Calculated properties

At the PBEsol on HSE06 geometries level, the complex formed by nitrogen on the carbon site and beryllium on the silicon site in 4H-silicon carbide (4H polytype, charge 0, spin 1/2, on the hexagonal site of C and the hexagonal site of Si, about Cs symmetry) shows a total net spin on beryllium atoms of 0.06 electrons, a total net spin on carbon atoms of 0.86 electrons, a total net spin on nitrogen atoms of 0.01 electrons and a total net spin on silicon atoms of 0.08 electrons.
At the HSE06 level, the complex formed by substitutional nitrogen and substitutional beryllium in diamond (carbon) (charge 0, spin 1/2, about Cs symmetry) shows a total net spin on beryllium atoms of 0.12 electrons, a total net spin on carbon atoms of 0.88 electrons and a total net spin on nitrogen atoms of 0.00 electrons.
At the DD-PBE0 on HSE06 geometries level, beryllium on the gallium site in β-gallium oxide in C2/m, #12 (charge +1, spin 1, on the Ga site with 4 O at a mean 1.84 Å, about C1 symmetry) (remark: a lower, rearranged state exists) shows a total net spin on beryllium atoms of -0.01 electrons, a total net spin on gallium atoms of -0.04 electrons and a total net spin on oxygen atoms of 2.05 electrons.